DFT results

Crystal & Space group & System & Method & Substitutional energy [eV] \\
\hline
YIrAl4Si2 & P4/mmm & Pd substituting for Ir, 1 in 4 & PBEsol & 0.7 \\